Compound, Case, Theory, Remark, "Free-surface segregation energy from an interstitial site in bulk NiSi (negative if bound), solute on the TaN fracture surface [eV]"
interstitial C at the coincidence interface of Pnma NiSi(010) with Ta-terminated WC-type TaN(0001), "solute coverage 1 atom per 1.42 nm², 5:19 coincidence cell, 7.4° rotation, TaN strained 3.5% and -3%", DFT-r2SCAN, "not checked against measurements; an idealized interface, with no sites tried inside the TaN; the host has moments that may be an artifact; the conductor would break within itself first", -3.53